YMnNiGe2 (I-4m2), (100) surface, 6.0 Å film; DFT-r2SCAN; mean distance to the nearest neighbour: 2.512 Å; distance between the film's outermost nuclei: 4.479 Å; shortest distance between two atoms: 2.335 Å
CaMg$_{5}$Sn$_{6}$, (010)-cut slab, film thickness ca. 14 Å, Miller indices {110} in the underlying tetragonal lattice, Zn substitution at the outermost Mg positions; DFT-PBEsol; mean distance to the nearest neighbour: 3.021 Å; height between the outermost atoms: 11.84 Å; distance from a replaced site to the nearest atom of the rest of the film: 2.910 Å
In3Sn (Pm-3m), (111) surface, 13.6 Å film; DFT-r2SCAN; mean distance to the nearest neighbour: 3.307 Å; distance between the film's outermost nuclei: 11.00 Å; shortest distance between two atoms: 3.275 Å
(001) orthorhombic CsMnO$_{4}$ surface, t$_{film}$ = 7.9 Å; DFT-HSE06; mean distance to the nearest neighbour: 1.842 Å; distance between the film's outermost nuclei: 7.027 Å; shortest distance between two atoms: 1.570 Å
(010) orthorhombic MnRhP surface (Pnma, no. 62), t$_{film}$ = 7.2 Å; DFT-PBEsol; mean distance to the nearest neighbour: 2.314 Å; distance between the film's outermost nuclei: 5.423 Å; shortest distance between two atoms: 2.274 Å
(110) tetragonal Hf$_{3}$Fe$_{2}$Cu surface (P4/mmm, no. 123), t$_{film}$ = 8.7 Å; DFT-r2SCAN; mean distance to the nearest neighbour: 2.593 Å; distance between the film's outermost nuclei: 6.745 Å; shortest distance between two atoms: 2.482 Å
InSn5 (Cmmm), (010) surface, 7.2 Å film; DFT-r2SCAN; mean distance to the nearest neighbour: 3.124 Å; distance between the film's outermost nuclei: 4.440 Å; shortest distance between two atoms: 3.112 Å
Nb$_{2}$CoAl$_{3}$, (10$\bar{1}$0)-cut slab, thickness ≈ 13 Å, indices referred to the ordered cell, Ti substituted for the outermost Al; DFT-PBEsol; mean distance to the nearest neighbour: 2.538 Å; height between the outermost atoms: 12.01 Å; distance from a replaced site to the nearest atom of the rest of the film: 2.343 Å
(110) orthorhombic NbW$_{3}$Mo$_{2}$ surface (Imma, no. 74), t$_{film}$ = 4.0 Å; DFT-r2SCAN; mean distance to the nearest neighbour: 2.474 Å; distance between the film's outermost nuclei: 2.486 Å; shortest distance between two atoms: 2.393 Å
(10$\bar{1}$1) rhombohedral Ti$_{7}$Co$_{6}$ surface (R$\bar{3}$m, no. 166), t$_{film}$ = 4.2 Å; DFT-r2SCAN (remark: doubtful); mean distance to the nearest neighbour: 2.427 Å; distance between the film's outermost nuclei: 3.578 Å; shortest distance between two atoms: 2.353 Å
(11$\bar{2}$0) rhombohedral CsRbAuCl surface (R3m, no. 160), t$_{film}$ = 7.2 Å; DFT-HSE06; mean distance to the nearest neighbour: 3.364 Å; distance between the film's outermost nuclei: 5.247 Å; shortest distance between two atoms: 3.220 Å
(110) cubic MnRuNiGa surface (F$\bar{4}$3m, no. 216), t$_{film}$ = 8.3 Å; DFT-r2SCAN; mean distance to the nearest neighbour: 2.491 Å; distance between the film's outermost nuclei: 6.456 Å; shortest distance between two atoms: 2.421 Å
(11$\bar{2}$0) trigonal TaMoN$_{2}$ surface (P$\bar{3}$m1, no. 164), t$_{film}$ = 8.6 Å; DFT-r2SCAN; mean distance to the nearest neighbour: 2.112 Å; distance between the film's outermost nuclei: 6.997 Å; shortest distance between two atoms: 2.034 Å
monoclinic PtS$_{2}$Cl$_{2}$ (C2/m, no. 12), nanosheet, 4-layer slab; HSE06+D3; mean distance to the nearest neighbour: 2.213 Å; height between the outermost atoms: 25.07 Å; mean spacing of the layers: 6.889 Å
monoclinic AsSeCl (P2$_{1}$/m, no. 11), nanosheet, 1-layer-thick film; HSE06+D3; mean distance to the nearest neighbour: 2.523 Å; height between the outermost atoms: 3.375 Å; lattice constant a: 3.718 Å; lattice constant b: 6.470 Å
(010) orthorhombic Ag$_{2}$GeSSe$_{2}$ surface (Cmc2$_{1}$, no. 36), t$_{film}$ = 7.1 Å; DFT-HSE06; mean distance to the nearest neighbour: 2.365 Å; distance between the film's outermost nuclei: 4.632 Å; shortest distance between two atoms: 2.106 Å